Compound; System; Method; Remark; ⁷¹Ga quadrupolar coupling constant C_Q [MHz]
low-density a-InGaZnO₄ model with ρ = 4.75 g·cm⁻³; "Ga atom (bonded to 4 O; 2.29 Å from the defect) at an O vacancy (charge +2; the missing O was bonded to 2 In and 1 Ga; nearest metals In at 2.2 Å, Ga at 2.3 Å, Zn at 2.8 Å and In at 3.3 Å)"; HSE06 on r2SCAN geometries; "such values missed their lab check; a learned potential made the glass; includes a lasting rearrangement of the glass"; 26.2